Calculated properties

Formula & Symmetry & Method & Highest polar longitudinal frequency [cm-1] \\
\hline
monoclinic CaFeO$_2$Cl & C2/m & r²SCAN+U and HSE06 & 671 \\
Ba4Hf3TiO12 & Amm2 & DFT (r2SCAN) & 728 \\
graftonite Fe$_3$(PO$_4$)$_2$ & P2$_1$/c & r²SCAN+U and HSE06 & 1170 \\
trigonal InSiS$_3$ & P-31m & r²SCAN and r²SCAN+rVV10 & 549 \\
In2S3 & I41md & r²SCAN and r²SCAN+rVV10 & 365 \\
Cs$_2$KFeF$_6$ double perovskite & - & r²SCAN+U and HSE06 & 514 \\
huntite-type YCr$_3$(BO$_3$)$_4$ & - & r²SCAN+U and HSE06 & 1449 \\
CaPdSeO6 & P312 & DFT (r2SCAN) & 710 \\
orthorhombic scandium molybdenum oxide (ScMoO$_4$) & Pbcn & r²SCAN+U and HSE06 & 815 \\
rhombohedral Cu$_3$TaSe$_3$S & R3m & DFT (r2SCAN) & 411 \\
monoclinic ScSbS$_3$ & P2$_1$/m & r²SCAN and r²SCAN+rVV10 & 357 \\
MnTe & F-43m & r²SCAN+rVV10 and PBEsol+U & 217 \\